DFT results

Ca3HfTiO7 (#107)
functional: PBEsol
formation energy per atom: -3.23 eV per atom

Sr2Ag2Bi2Se3S3 (#6)
functional: MACE-MPA-0 (machine-learned potential)
formation energy per atom: -0.86 eV per atom

Ga3Al4P6N (#160)
functional: PBEsol
formation energy per atom: -0.41 eV per atom

Rb8AgAuBr6 (Immm)
functional: PBEsol
formation energy per atom: -1.36 eV per atom

MgRuO4 (#88)
functional: r2SCAN
formation energy per atom: -1.53 eV per atom

Rb3CsAg2Bi2 (#6)
functional: PBEsol
formation energy per atom: -0.30 eV per atom

YCu2BiO2Se2 (#8)
functional: r2SCAN
formation energy per atom: -1.48 eV per atom

AuCuIn2O2Se2 (P-4m2)
functional: PBEsol
formation energy per atom: -0.59 eV per atom

C32H34N2O2Te2 (#2)
functional: r2SCAN+rVV10
formation energy per atom: -0.11 eV per atom

TaHf2Cr4Mo (#47)
functional: optB86b-vdW
remark: doubtful: it includes the strain energy of another functional's geometry
formation energy per atom: 0.28 eV per atom

Pd6Ni2AuSn3 (#12)
functional: r2SCAN
formation energy per atom: -0.34 eV per atom

TaTi5Fe4Cu2 (#139)
functional: MACE-MPA-0 (machine-learned potential)
formation energy per atom: -0.25 eV per atom

Ag2CuSn9 (#12)
functional: PBEsol
formation energy per atom: 0.06 eV per atom

Ca4BiTe2Br (#66)
functional: vdW-DF-cx
remark: doubtful: it includes the strain energy of another functional's geometry
formation energy per atom: -1.63 eV per atom

BaTiF6 (R-3m)
functional: r2SCAN
formation energy per atom: -3.99 eV per atom

Ta9Ir (#12)
functional: SG4
formation energy per atom: -0.17 eV per atom